Simulation summary

r2SCAN with HSE06 band edges run on α-Al2O3 [R-3c], Zn on Al's site, in the growth that favours it most, with chemical potentials relative to the elements of -2.65 eV for Zn and -6.62 eV for Al (remark: not checked against measurements) finished: formation energy in the -1 charge state with the Fermi level at the valence band maximum = 4.18 eV, formation energy for EF in the middle of the band gap = 0.12 eV
r2SCAN+rVV10 run on single W adatom on clean Si(100)-p(2×2) with buckled dimers, unreacted on the surface (remark: this method missed its lab check; may include a change of the surface itself) finished: E_bind vs. free atom (> 0 if bound) = 5.69 eV